formula	system	method	remark	ΔEel for the reaction [eV]	ΔG_rxn (200 °C, each gas at 1 bar) [eV]	ΔG_rxn (300 °C, each gas at 1 bar) [eV]	ΔG_rxn (400 °C, each gas at 1 bar) [eV]
WF6(g) + 7/4 Si2H6(g) → WSi2(s) + 3/2 SiF4(g) + 21/4 H2(g)	-	r2SCAN+rVV10//rev-vdW-DF2	this method missed its lab check, putting depositions too far uphill	-6.94	-8.94	-9.31	-9.69
reaction [RuCl2(CO)3]2(g) + 10 SiH3Cl(g) → Ru2Si3(s) + 7 SiCl2(g) + 6 CO(g) + 15 H2(g)	-	r2SCAN+rVV10//rev-vdW-DF2	this method missed its lab check, putting depositions too far uphill	11.78	0.02	-2.17	-4.36
reaction Ir(C2H4)2Cp(g) + 6 chd(g) → Ir(s) + 7 C6H6(g) + 7/2 H2(g) + 3 CH4(g)	chd: 1,3-cyclohexadiene	RPBE//rev-vdW-DF2	this method missed its lab check, putting depositions too far uphill	-6.26	-10.75	-11.50	-12.27
reaction Ru(acac)3(g) + 3 CH3OH(g) → Ru(s) + 15/2 CH3CHO(g) + 3/2 CH2CO(g)	acac: acetylacetonate	rev-vdW-DF2	this method missed its lab check, putting depositions too far uphill	4.32	-0.72	-1.63	-2.53
reaction Mo((CH3)3CN)2(N(CH3)2)2(g) + 2/3 Si3H8(g) → MoSi2(s) + 2 CH3C(CH2)CH3(g) + 2 CH3NCH2(g) + 14/3 H2(g) + N2(g)	-	optB88-vdW//rev-vdW-DF2	this method missed its lab check, putting depositions too far uphill	2.55	-3.37	-4.42	-5.48
reaction 5/2 AlH3(N(CH3)3)(g) + 1/3 [MoF5]3(g) → Mo(s) + 5/2 AlHF2(g) + 5/2 N(CH3)3(g) + 5/2 H2(g)	-	RPBE//rev-vdW-DF2	this method missed its lab check, putting depositions too far uphill	-4.65	-8.01	-8.66	-9.29
reaction Ni(dmap)2(g) + 4 SiH2I2(g) → NiSi2(s) + 2 CH3N(CH3)CH2C(CH3)O(g) + 2 SiI4(g) + 5 H2(g)	dmap: 1-dimethylamino-2-propoxide	rev-vdW-DF2	this method missed its lab check, putting depositions too far uphill	-0.40	-3.35	-3.87	-4.40
the reaction Cu(acac)2(g) + 2 [AlCl3]2(g) + 4 H2(g) → CuAl2(s) + 2 Al(acac)Cl2(g) + 8 HCl(g)	acac: acetylacetonate	r2SCAN+rVV10//rev-vdW-DF2	this method missed its lab check, putting depositions too far uphill	4.95	2.81	2.37	1.94
reaction Ta((CH3)3CN)(N(CH3)2)3(g) + 2/3 Si3H8(g) → TaSi2(s) + CH3C(CH2)CH3(g) + 2 CH3NCH2(g) + 2 HCN(g) + 37/6 H2(g)	-	r2SCAN+rVV10//rev-vdW-DF2	this method missed its lab check, putting depositions too far uphill	7.05	-0.18	-1.44	-2.71
reaction Rh(acac)3(g) + 3/2 SiH4(g) → Rh(s) + 3/2 SiH3OC(CH3)(CHC(CH3)(O))(g) + 3/2 Hacac(g)	Hacac: acetylacetone (enol), acac: acetylacetonate	rev-vdW-DF2	this method missed its lab check, putting depositions too far uphill	-1.05	-1.72	-1.87	-2.02
reaction [NiCl2]2(g) + 8 SiHCl3(g) → Ni2Si(s) + 7 SiCl4(g) + 4 H2(g)	-	optB88-vdW//rev-vdW-DF2	this method missed its lab check, putting depositions too far uphill	-5.92	-6.06	-6.06	-6.07
reaction 16/3 CuAl2(s) + [CuCl]4(g) → 4/3 AlCl3(s) + 28/3 CuAl(s)	-	RPBE//rev-vdW-DF2	this method missed its lab check, putting depositions too far uphill	-5.15	-3.67	-3.38	-3.08
the reaction 5/3 Al(C2H5)3(g) + 1/2 [CoCl2]2(g) → CoAl(s) + 2/3 AlCl3(g) + 5 C2H4(g) + 5/2 H2(g)	-	rev-vdW-DF2	this method missed its lab check, putting depositions too far uphill	0.49	-3.66	-4.37	-5.09
reaction TiCl4(g) + 9/2 SiH3Cl(g) → TiSi(s) + 3/2 SiHCl3(g) + 2 SiCl2(g) + 6 H2(g)	-	optB88-vdW//rev-vdW-DF2	this method missed its lab check, putting depositions too far uphill	2.77	0.39	-0.04	-0.49
the reaction Ti(CH3)2Cp2(g) + 2 SiH2Cl2(g) → TiSi2(s) + 12/5 CpH(g) + 4/5 H2(g) + 4 HCl(g)	-	RPBE//rev-vdW-DF2	this method missed its lab check, putting depositions too far uphill	3.56	0.66	0.12	-0.41
reaction 3 Ir(acac)(CO)2(g) + 5 SiH4(g) → Ir3Si5(s) + 3 CH3C(O)CHCCH2(g) + 3/2 CO2(g) + 9/2 CO(g) + 10 H2(g) + 3/2 H2O(g)	acac: acetylacetonate	rev-vdW-DF2	this method missed its lab check, putting depositions too far uphill	2.16	-6.66	-8.30	-9.96
reaction 12 NiSi2(s) + Ni(Me-amd)2(g) → Si3N4(s) + 13 NiSi(s) + 8 SiC(s) + 9 H2(g)	Me-amd: N,N'-dimethylacetamidinate	optB88-vdW//rev-vdW-DF2	this method missed its lab check, putting depositions too far uphill	-14.07	-19.15	-19.81	-20.48
reaction 4 Al(CH3CH(CH2)CH3)3(g) + 1/2 [RhCl3]2(g) → RhAl(s) + 3 Al(CH3CH(CH2)CH3)2Cl(g) + 6 CH3C(CH2)CH3(g) + 3 H2(g)	-	r2SCAN+rVV10//rev-vdW-DF2	this method missed its lab check, putting depositions too far uphill	-2.95	-9.13	-10.23	-11.34
reaction 12/7 Ni2Si(s) + Ni(EtCp)2(g) → 1/7 Ni31Si12(s) + 19/2 C(s) + 9/2 CH4(g)	-	r2SCAN+rVV10//rev-vdW-DF2	this method missed its lab check, putting depositions too far uphill	-5.75	-7.82	-8.19	-8.55
reaction 2 [Al(N(CH3)2)3]2(g) + TiI4(g) → TiAl2(s) + 2 Al(N(CH3)2)I2(g) + 10 CH3NCH2(g) + 5 H2(g)	-	r2SCAN+rVV10//rev-vdW-DF2	this method missed its lab check, putting depositions too far uphill	19.22	6.70	4.49	2.27
reaction Ni(CH2CHCH2)Cp(g) + SiH2I2(g) → NiSi(s) + 8/5 CpH(g) + 1/5 H2(g) + 2 HI(g)	-	r2SCAN+rVV10//rev-vdW-DF2	this method missed its lab check, putting depositions too far uphill	0.17	-1.03	-1.24	-1.46
reaction Ti(CH3)Cl3(g) + 5/2 [AlI3]2(g) + 13/2 H2(g) → Al3Ti(s) + AlCl3(g) + Al(CH3)I2(g) + 13 HI(g)	-	optB88-vdW//rev-vdW-DF2	this method missed its lab check, putting depositions too far uphill	14.12	10.08	9.33	8.60
reaction 4 CoSi(s) + [CoCl2]2(g) → 3 Co2Si(s) + SiCl4(g)	-	RPBE//rev-vdW-DF2	this method missed its lab check, putting depositions too far uphill	-2.72	-2.35	-2.27	-2.19
the reaction 7/12 TaSi2(s) + SiH3N(CH3)2(g) → 1/4 Si3N4(s) + 17/12 SiC(s) + 7/12 TaC(s) + 9/2 H2(g)	-	optB88-vdW//rev-vdW-DF2	not checked against measurements	-2.08	-4.36	-4.69	-5.03
the reaction Co(CH2CHCH2)(CO)3(g) + Si2H6(g) → CoSi2(s) + 1/2 C2H4(g) + C2H2(g) + 3 CO(g) + 7/2 H2(g)	-	optB88-vdW//rev-vdW-DF2	this method missed its lab check, putting depositions too far uphill	3.15	-0.94	-1.69	-2.44
the reaction 14 CuAl2(s) + Cu(P(CH3)3)(acac)(g) → 2/3 Al2O3(s) + 8/3 Al4C3(s) + 15 CuAl(s) + AlP(s) + 8 H2(g)	acac: acetylacetonate	optB88-vdW//rev-vdW-DF2	this method missed its lab check, putting depositions too far uphill	-11.58	-15.81	-16.31	-16.83
reaction 2 Co(EtCp)2(g) + 9 Al(CH3)3(g) + 47/2 H2(g) → Co2Al9(s) + 14 C2H4(g) + 27 CH4(g)	-	r2SCAN+rVV10//rev-vdW-DF2	this method missed its lab check, putting depositions too far uphill	-18.72	-18.64	-19.31	-19.84
reaction Ir(EtCp)(cod)(g) + AlH3(N(CH3)3)(g) → IrAl(s) + cyclo[C(CHCH3)CHCHCHCH](g) + 5 C2H4(g) + HCN(g) + 2 H2(g)	cod: 1,5-cyclooctadiene	RPBE//rev-vdW-DF2	this method missed its lab check, putting depositions too far uphill	1.47	-4.65	-5.79	-6.92
reaction Ta(N(CH3)2)5(g) + 3 Al(CH3)3(g) + 2 H2(g) → Al3Ta(s) + 5 CH3NCH2(g) + 9 CH4(g)	-	RPBE//rev-vdW-DF2	this method missed its lab check, putting depositions too far uphill	-2.40	-7.22	-8.20	-9.15
reaction 2 RuAl(s) + Al(CH3CH(CH2)CH3)3(g) → Ru2Al3(s) + 21/4 C(s) + 27/4 CH4(g)	-	rev-vdW-DF2	this method missed its lab check, putting depositions too far uphill	-3.47	-7.30	-8.00	-8.69